First-principles data

We ran r²SCAN on Mg3NbPt4 (space group #123) and found that its mean Bader basin volume V_Bader of Mg is 5.1 Å³, its mean Bader basin volume V_Bader of Nb is 13.1 Å³ and its mean Bader basin volume V_Bader of Pt is 24.2 Å³.
We ran r²SCAN on CsRb2PtO4 (space group #71) and found that its maximum local spin magnetic moment μ_spin within a sphere is 0.86 μ_B.